First-principles data

Ga7AlP6As2 in Cmm2, Te substituting for As, 1 in 4 / r2SCAN+rVV10 / energy of substitution: 1.53 eV